According to transition-state theory on rev-vdW-DF2//r²SCAN+rVV10, H2O adsorbed on a full inhibitor layer of ethanethiol (bound by EtSH + OH* → C2H5S* + H2O; 3.3 per nm²) on amorphous HfO₂ surface with an OH density of 6.7 nm⁻² (1.19 nm² supercell, gas pressure 10 Pa) (remark: r2SCAN+rVV10 missed its lab check on layers' densities and losses; one patch of a glass that a learned potential made; the reference surface relaxed to a lower form) has a base-10 logarithm of the equilibrium fractional coverage of the intact adsorbate at 250 °C, without reactions of -6.9.
According to transition-state theory on r²SCAN+rVV10, bis(ethylcyclopentadienyl)ruthenium adsorbed on a full inhibitor layer of acetone (bound by acetone → C3H5O* + ½ H2; 3.4 per nm²) on clean TiN(100) (1.78 nm² supercell, gas pressure 10 Pa) (remark: not checked against measurements; with estimated vibrations) has a base-10 logarithm of the equilibrium fractional coverage of the intact adsorbate at 250 °C, without reactions of -8.4.
According to transition-state theory on rev-vdW-DF2//r²SCAN+rVV10, (tert-butyl)(dimethylamino)dimethylsilane adsorbed on clean W(110) (1.13 nm² supercell, gas pressure 10 Pa) (remark: this method missed its lab check on desorption) has a base-10 logarithm of the equilibrium fractional coverage of the intact adsorbate at 250 °C, without reactions of -7.0.
According to transition-state theory on HSE06-D3(BJ)//r²SCAN+rVV10, H2 adsorbed on CH3-terminated a-SiO₂ (a proxy for SiOCH, with Si-CH₃ and OH coverages of 2.8 and 1.4 nm⁻², respectively) holding the species formed in O-H* + WCl₅ → O-WCl₄* + HCl (1.45 nm² supercell, gas pressure 10 Pa) (remark: not checked against measurements; one patch of a glass that a learned potential made; the reference surface relaxed to a lower form; the slab may have a lower form) has a base-10 logarithm of the equilibrium fractional coverage of the intact adsorbate at 250 °C, without reactions of -6.8.
According to transition-state theory on optB88-vdW//r²SCAN+rVV10, TiBr4 adsorbed on a full inhibitor layer of aniline (bound by aniline → C6H6N* + ½ H2; 5.4 per nm²), less one molecule per cell, on bare Cu(111) (1.48 nm² cell, gas at 10 Pa) (remark: not checked against measurements; with estimated vibrations) has a base-10 logarithm of the equilibrium fractional coverage of the intact adsorbate at 400 °C, without reactions of -9.4.
According to transition-state theory on optB88-vdW//r²SCAN+rVV10, bis(diethylamino)silane adsorbed on a full inhibitor layer of butanethiol (bound by BuSH → C4H9S* + ½ H2; 5.7 per nm²), less one molecule per cell, on bare Ru(0001) (1.57 nm² cell, gas at 10 Pa) (remark: not checked against measurements; with estimated vibrations) has a base-10 logarithm of the equilibrium fractional coverage of the intact adsorbate at 250 °C, without reactions of -7.0.
According to transition-state theory on r²SCAN+rVV10, tetrakis(dimethylamido)hafnium adsorbed on a full inhibitor layer of aniline (bound by aniline → C6H6N* + ½ H2; 3.9 per nm²) on Mo(110) + (2×1)-O(3-fold hollow) at θ = 1/2 (1.82 nm² supercell, gas pressure 10 Pa) (remark: not checked against measurements; with estimated vibrations) has a base-10 logarithm of the equilibrium fractional coverage of the intact adsorbate at 250 °C, without reactions of -8.3.